We ran r2SCAN+U on NiVO3 (space group Cc) and found that its maximum atomic magnetic moment μ$_{max}$ is 1.65 Bohr magnetons, its magnetization is 0.00 T and its magnetic energy difference ΔE = E$_{other}$ − E$_{FM}$ (lowest-energy other order) is -11 meV per magnetic atom.
We ran r²SCAN on BaAu$_{2}$SnS$_{5}$ (space group C222$_{1}$) and found that its calculated bandgap energy is 0.43 eV.
We ran r²SCAN on K$_{3}$NbS$_{4}$ (space group I-43m) and found that its total magnetic moment per atom is 0.00 μB per atom.
When LiYSiO$_{4}$ (space group P2$_{1}$/c) is calculated with r²SCAN, the theoretical density is 3.76 g/cm^3, the formation energy ΔE$_{cp}$ relative to the most competing phases is -8 meV/atom and the cohesive energy is 6.37 eV/atom.